First-principles data

Au3AsSe4 (I-42m) by r²SCAN -> average DOS within approximately ±0.4 eV of the Fermi level 0.416 states/eV per atom, maximum zone-centre vibrational frequency of the computational cell 200.8 cm^-1
trigonal Al2AsBi3In2 (P3m1, trigonal), lattice fixed to that of In2Al2AsSb3 by PET-MAD-S 1.6+D3(BJ) (machine-learned potential) (remark: without LO-TO splitting) -> highest-frequency Γ mode without LO–TO splitting 376 cm^-1
tetragonal Ge2Si3Sn (I-4m2, tetragonal), under uniaxial strain of -3.6% in the [001] direction by r2SCAN+rVV10 -> computed bandgap energy 0.16 eV
BaInSiF (P4/nmm) by GGA-PBEsol -> compression modulus 46 GPa
orthorhombic Al3AsBSb3 (Amm2, orthorhombic) by SevenNet-0 (machine-learned potential) -> formation energy -0.04 eV atom⁻¹
monoclinic Ba2I6Sn (C2/m, monoclinic) by rVV10 -> formation energy -1.71 eV atom⁻¹
trigonal Be2HgTe4Zn (P3m1, trigonal) by PBEsol+U -> electron effective mass m* 0.11 m0
tetragonal ordered Ta2Si0.75Ge0.25 (P422, tetragonal) by MACE-MPA-0 (machine-learned potential) -> C44 108.0 GPa, ν (Hill average) 0.318, vL (polycrystal) 5.264 km s⁻¹, aggregate shear-wave velocity VS 2.718 km s⁻¹, θD from the mean sound velocity 356.9 K